Task: estimate the HSE06 with spin–orbit coupling result for the AlGaN (Al fraction 0.1875)/In₀.₃₁₂₅Al₀.₄₃₇₅Ga₀.₂₅N heterojunction on a (0001) Mg₀.₂₅Zn₀.₇₅O substrate.
Answer: calculated Eg(Al₀.₁₈₇₅Ga₀.₈₁₂₅N) 3.33 eV

Q: What does HSE06 with spin–orbit coupling give for the GaN/InAlN (In fraction 0.25) heterojunction on a (101̄0) GaN substrate?
A: The calculated Eg(GaN) is 3.22 eV.